With PET-OMAD-S (machine-learned potential), we obtain for Ba2Zn3Si (P-6m2) a Hill shear modulus of 23.48 GPa, an aggregate Young's modulus Y (VRH) of 58.59 GPa, an elastic tensor component C11 of 84.31 GPa, an elastic tensor component C12 of 16.63 GPa, an elastic tensor component C13 of 24.17 GPa and an elastic tensor component C33 of 54.55 GPa. With PBEsol, we obtain for LuSc3O6 (R3) a Hill shear modulus of 80.83 GPa, an aggregate Young's modulus Y (VRH) of 210.6 GPa, an elastic tensor component C11 of 315.2 GPa, an elastic tensor component C12 of 155.5 GPa and an elastic tensor component C13 of 113.0 GPa. Calculations on In4BSb5 (R3m) with SevenNet-0 (machine-learned potential) yield a Hill shear modulus of 8.85 GPa, an aggregate Young's modulus Y (VRH) of 24.56 GPa, an elastic tensor component C11 of 45.05 GPa, an elastic tensor component C12 of 31.12 GPa, an elastic tensor component C13 of 29.28 GPa and an elastic tensor component C33 of 57.63 GPa. Calculations on Ca2SiF8 (C2/m) with PBEsol yield a Hill shear modulus of 25.78 GPa, an aggregate Young's modulus Y (VRH) of 69.08 GPa, a polycrystalline Poisson's ratio ν (Hill average) of 0.340, a longitudinal acoustic velocity (polycrystalline average) of 5.761 km s⁻¹ and a polycrystalline transverse sound velocity of 2.837 km s⁻¹. Calculations on SrHfPt (P4/nmm) with SevenNet-l3i5 (machine-learned potential) yield a Hill shear modulus of 14.62 GPa, an aggregate Young's modulus Y (VRH) of 40.51 GPa, an elastic tensor component C11 of 71.80 GPa, an elastic tensor component C12 of 48.13 GPa, an elastic tensor component C13 of 48.80 GPa and an elastic tensor component C33 of 99.37 GPa. With MACE-MPA-0 (machine-learned potential), we obtain for ScZrBi (P4/nmm) a Hill shear modulus of 23.63 GPa, an aggregate Young's modulus Y (VRH) of 63.82 GPa, an elastic tensor component C11 of 90.24 GPa, an elastic tensor component C12 of 76.70 GPa, an elastic tensor component C13 of 44.87 GPa and an elastic tensor component C33 of 125.9 GPa. Calculations on Ta2MoWN4 (Amm2) with PET-OMat-S (machine-learned potential) yield a Hill shear modulus of 185.3 GPa, an aggregate Young's modulus Y (VRH) of 472.6 GPa, a maximum phonon frequency at Γ (simulation cell) of 606.0 cm^-1, a mixing energy relative to Mo3WN4 and Ta3WN4 in the P-6m2 structure of -15.03 meV per atom, a polycrystalline Poisson's ratio ν (Hill average) of 0.275 and a longitudinal acoustic velocity (polycrystalline average) of 6.618 km s⁻¹. With PET-OMAD-S (machine-learned potential), we obtain for GaB2NP2 (P3m1) a Hill shear modulus of 116.4 GPa, an aggregate Young's modulus Y (VRH) of 281.2 GPa, an elastic tensor component C11 of 330.1 GPa, an elastic tensor component C12 of 76.30 GPa, an elastic tensor component C13 of 62.75 GPa and an elastic tensor component C33 of 380.0 GPa. Calculations on CdGa2SiO6 (P-3m1) with SevenNet-l3i5+D3(BJ) (machine-learned potential) yield a Hill shear modulus of 24.14 GPa, an aggregate Young's modulus Y (VRH) of 66.50 GPa, an elastic tensor component C11 of 184.7 GPa, an elastic tensor component C12 of 127.7 GPa, an elastic tensor component C13 of 45.03 GPa and an elastic tensor component C33 of 97.94 GPa. Calculations on Sr2Zn3 (Immm) with MACE-MPA-0 (machine-learned potential) yield a Hill shear modulus of 14.59 GPa, an aggregate Young's modulus Y (VRH) of 37.27 GPa, a polycrystalline Poisson's ratio ν (Hill average) of 0.277, a longitudinal acoustic velocity (polycrystalline average) of 3.219 km s⁻¹, a polycrystalline transverse sound velocity of 1.787 km s⁻¹ and a θ_D^el of 197.5 K. With MACE-MPA-0 (machine-learned potential), we obtain for HgRh2NiC (P4/mmm) a Hill shear modulus of 69.25 GPa, an aggregate Young's modulus Y (VRH) of 186.8 GPa, an elastic tensor component C11 of 327.7 GPa, an elastic tensor component C12 of 153.4 GPa, an elastic tensor component C13 of 152.7 GPa and an elastic tensor component C33 of 284.9 GPa. Calculations on BaPtAl2 (R-3m) with PET-OMat-S (machine-learned potential) yield a Hill shear modulus of 27.56 GPa, an aggregate Young's modulus Y (VRH) of 71.19 GPa, an elastic tensor component C11 of 134.5 GPa, an elastic tensor component C12 of 47.44 GPa, an elastic tensor component C13 of 24.87 GPa and an elastic tensor component C33 of 76.36 GPa. Calculations on Zn3RhGa2 (Immm) with MACE-MPA-0 (machine-learned potential) yield a Hill shear modulus of 23.01 GPa, an aggregate Young's modulus Y (VRH) of 62.64 GPa, a polycrystalline Poisson's ratio ν (Hill average) of 0.361, a longitudinal acoustic velocity (polycrystalline average) of 3.787 km s⁻¹, a polycrystalline transverse sound velocity of 1.767 km s⁻¹ and a θ_D^el of 232.8 K. With PBEsol, we obtain for Cs2Ga2BiAsO (Cm) a Hill shear modulus of 15.34 GPa, an aggregate Young's modulus Y (VRH) of 38.24 GPa, a maximum phonon frequency at Γ (simulation cell) of 605.1 cm^-1, a mixing energy relative to Cs2Ga2As2O and Cs2Ga2Bi2O in the C2/m structure of 28.18 meV per atom, a polycrystalline Poisson's ratio ν (Hill average) of 0.246 and a longitudinal acoustic velocity (polycrystalline average) of 2.796 km s⁻¹. With SevenNet-0 (machine-learned potential), we obtain for RbOsF6 (R-3) a Hill shear modulus of 4.62 GPa, an aggregate Young's modulus Y (VRH) of 12.41 GPa, an elastic tensor component C11 of 25.74 GPa, an elastic tensor component C12 of 9.98 GPa, an elastic tensor component C13 of 6.53 GPa and an elastic tensor component C33 of 22.32 GPa. Calculations on LaPdGaSi (R3m) with PET-OMAD-S (machine-learned potential) yield a Hill shear modulus of 34.52 GPa, an aggregate Young's modulus Y (VRH) of 92.25 GPa, an elastic tensor component C11 of 157.1 GPa, an elastic tensor component C12 of 79.57 GPa, an elastic tensor component C13 of 70.39 GPa and an elastic tensor component C33 of 108.9 GPa.